DFT results

rev-vdW-DF2 run on NbPo2H [R3m, no. 160], isolated sheet, 2 monolayers finished: electron affinity = 3.59 eV
PBEsol run on LaCuO3 [Ama2, no. 40], Hf(La) defect, 1/6 substitution finished: lattice constant a = 5.361 Å, lattice constant b = 12.54 Å, lattice constant c = 3.895 Å, mean distance from the doped site to its 8 nearest neighbours = 2.241 Å, change in volume per atom = -3.954 %
PBEsol run on ilmenite-type MgGeO3, Co(Ge) defect, 1/14 substitution finished: net spin moment of the cell = 1 μB, largest spin moment on one atom = 0.739 μB
PET-MAD-S 1.6 (machine-learned potential) run on HfTi3P5 [Cm, no. 8] finished: volume = 17.3 Å³/atom
r2SCAN run on Ta4AlSi [I422, no. 97] finished: lattice constant a = 6.255 Å, lattice constant c = 5.064 Å
LDA run on Y2TaNbSe8 [C2, no. 5] finished: density of states within about 0.4 eV of the Fermi level = 0.113 states/eV per atom
SevenNet-0 (machine-learned potential) run on Pd5In6 [C2/m], Au substituting for Pd (site 3 of 3), 1 in 15 finished: substitution energy = 0.90 eV
PBEsol+SOC run on Pd3CuO [Pm-3m] finished: density of states within about 0.4 eV of the Fermi level = 0.561 states/eV per atom
r2SCAN run on (11-20) RaCd2As2 surface [P-3m1, no. 164], 4.5-Å-thick slab finished: ionization energy = 3.93 eV
PBEsol run on (001) IrCo8 surface [I4/mmm, no. 139], 3.5-Å-thick slab finished: largest spin moment on one atom = 1.856 μB
r2SCAN run on Hf4NiSi [I422, no. 97] finished: lattice constant a = 6.416 Å, lattice constant c = 5.319 Å
PBEsol run on ScAlGe [Cmcm], (010) surface, 4.9 Å film finished: surface energy = 1.34 J/m2